Computed values

orthorhombic NaAlSb4 (#62) by r2SCAN+rVV10 => formation energy from the elements -0.21 eV per atom
trigonal W3MoB4Se11S (#164) by r2SCAN+rVV10 => formation energy from the elements -0.49 eV per atom
ZrSeS (P3m1) by r2SCAN+rVV10 => formation energy from the elements -1.68 eV per atom
CsBa2Pd2Si15 (R3) by r2SCAN => formation energy from the elements -0.22 eV per atom